compound  space group  functional  remark  formation enthalpy [eV/atom]
ZrV$_{2}$Ti$_{3}$Ge$_{2}$Si  Amm2  MACE-MPA-0 (machine-learned potential)  -  -0.52
FeCo$_{2}$Pt$_{5}$  Cmmm  DFT (PBEsol)  -  -0.10
KTaSe$_{2}$  P6$_{3}$/mmc  SG4  -  -0.94
PuIn$_{2}$  Cmmm  r2SCAN meta-GGA  not the ground state; doubtful: it relaxed to a cell whose proportions differ from the given one's by over 8%  -0.42